Calculated properties

G0W0@ωB97X-D3(BJ)//ωB97X-D3(BJ) predicts that gaseous Ga(MeCp)Me2 (name: dimethyl(methylcyclopentadienyl)gallium) (remark: not checked against measurements) has an ionisation energy of occupied level 8, counted from the highest, degenerate levels grouped of 13.7 eV, an ionisation energy of occupied level 9, counted from the highest, degenerate levels grouped of 14.0 eV, an ionisation energy of occupied level 10, counted from the highest, degenerate levels grouped of 14.5 eV, an ionisation energy of occupied level 11, counted from the highest, degenerate levels grouped of 14.7 eV, an ionisation energy of occupied level 12, counted from the highest, degenerate levels grouped of 16.4 eV and an ionisation energy of occupied level 13, counted from the highest, degenerate levels grouped of 17.4 eV.
G0W0@ωB97X-D3(BJ)//ωB97X-D3(BJ) gives gaseous GeMe3F (name: fluorotrimethylgermane) (remark: not checked against measurements) an ionisation energy of occupied level 8, counted from the highest, degenerate levels grouped of 22.5 eV, an ionisation energy of occupied level 9, counted from the highest, degenerate levels grouped of 23.3 eV and an ionisation energy of occupied level 10, counted from the highest, degenerate levels grouped of 35.0 eV.
G0W0@ωB97X-D3(BJ)//ωB97X-D3(BJ) predicts that gaseous SnMe(NMe2) (name: (dimethylamido)(methyl)tin) (remark: not checked against measurements) has an ionisation energy of occupied level 8, counted from the highest, degenerate levels grouped of 15.3 eV, an ionisation energy of occupied level 9, counted from the highest, degenerate levels grouped of 16.1 eV, an ionisation energy of occupied level 10, counted from the highest, degenerate levels grouped of 20.0 eV, an ionisation energy of occupied level 11, counted from the highest, degenerate levels grouped of 21.7 eV, an ionisation energy of occupied level 12, counted from the highest, degenerate levels grouped of 22.7 eV and an ionisation energy of occupied level 13, counted from the highest, degenerate levels grouped of 27.2 eV.
G0W0@ωB97X-D3(BJ)//ωB97X-D3(BJ) predicts that gaseous Zn(NEtMe)2 (name: bis(ethylmethylamido)zinc) (remark: not checked against measurements) has an ionisation energy of occupied level 8, counted from the highest, degenerate levels grouped of 14.2 eV, an ionisation energy of occupied level 9, counted from the highest, degenerate levels grouped of 14.7 eV, an ionisation energy of occupied level 10, counted from the highest, degenerate levels grouped of 15.0 eV, an ionisation energy of occupied level 11, counted from the highest, degenerate levels grouped of 15.2 eV, an ionisation energy of occupied level 12, counted from the highest, degenerate levels grouped of 15.7 eV and an ionisation energy of occupied level 13, counted from the highest, degenerate levels grouped of 16.6 eV.
G0W0@ωB97X-D3(BJ)//ωB97X-D3(BJ) predicts that gaseous InCpCl2 (name: dichloro(cyclopentadienyl)indium) (remark: not checked against measurements) has an ionisation energy of occupied level 8, counted from the highest, degenerate levels grouped of 15.2 eV, an ionisation energy of occupied level 9, counted from the highest, degenerate levels grouped of 17.9 eV, an ionisation energy of occupied level 10, counted from the highest, degenerate levels grouped of 18.5 eV, an ionisation energy of occupied level 11, counted from the highest, degenerate levels grouped of 22.8 eV, an ionisation energy of occupied level 12, counted from the highest, degenerate levels grouped of 23.7 eV and an ionisation energy of occupied level 13, counted from the highest, degenerate levels grouped of 24.2 eV.
G0W0@ωB97X-D3(BJ)//ωB97X-D3(BJ) gives gaseous GaF3(thf) (name: trifluoro(tetrahydrofuran)gallium) (remark: not checked against measurements) an ionisation energy of occupied level 8, counted from the highest, degenerate levels grouped of 15.6 eV, an ionisation energy of occupied level 9, counted from the highest, degenerate levels grouped of 16.3 eV, an ionisation energy of occupied level 10, counted from the highest, degenerate levels grouped of 16.4 eV, an ionisation energy of occupied level 11, counted from the highest, degenerate levels grouped of 16.8 eV, an ionisation energy of occupied level 12, counted from the highest, degenerate levels grouped of 18.4 eV and an ionisation energy of occupied level 13, counted from the highest, degenerate levels grouped of 18.9 eV.